Computed values

Crystal & Symmetry & Case & Functional & Remark & Result \\
\hline
Rh(CH$_{2}$CHCH$_{2}$)(CO)$_{2}$* dissociating into Rh(CH$_{2}$CHCH$_{2}$)(CO)* and CO* on Si-terminated RhSi (MnP type) (011) (indexed with b < a < c) precovered with 12.6 Si per square nanometre & - & simulation cell of 1.58 nm² in the surface plane & r2SCAN+rVV10//rev-vdW-DF2 & the same calculation in rev-vdW-DF2 missed its lab check on clean surfaces' barriers; an adsorbed state may be short-lived; the barrier may be too high, as the path starts above the reactants' lowest state; the search may have missed a lower arrangement of the layer & E$_{a}$ from the adsorbed reactant 0.86 eV \\
amorphous Ga-Zn-O with Ga:Zn = 2:1 & - & H atom (of a hydroxyl; nearest O at 0.963 and 2.61 Å; its O has Ga at 1.89 Å (which has 5 O)) at interstitial H (charge -1; as a hydroxyl; nearest metals Ga at 2.4 Å, Zn at 2.7 Å, Ga at 2.8 Å, Ga at 3.0 Å and Ga at 3.0 Å) & LAK on r2SCAN geometries & such values missed their lab check, which had only other elements; a learned potential made the glass; metals trap two of the electrons & ²H quadrupole coupling C_Q (eQV_zz/h) 0.313 MHz; EFG tensor asymmetry 0.05 \\
Ti$_{2}$CN & I4$_{1}$/amd, No. 141 & Mn diffusing by the vacancy mechanism, atomically ordered alloy, impurity substituting for titanium and paired with a vacant titanium site & RPBE on r2SCAN geometries & the same calculation in r2SCAN missed its lab check & diffusion activation energy at constant vacancy concentration 3.40 eV \\
beta-silicon carbide & - & point defect Cu$_{\mathrm{Si}}$, 3C polytype, charge 0, spin 3/2, about Td symmetry, nucleus: Cu with 4 C at 2.01 Å, part of the defect and with the most spin & PBEsol on HSE06 geometries & - & net unpaired spin inside the atomic Voronoi polyhedron 0.631 electrons \\